DFT results

Within r2SCAN+rVV10, Ag₂Mg₂CdTe₄(021) [No. 12] is found to have a specific surface energy of 0.45 J/m².
Within r²SCAN, KSr₃Ta₄O₁₂(10-10) [No. 187] is found to have a specific surface energy of 0.96 J/m².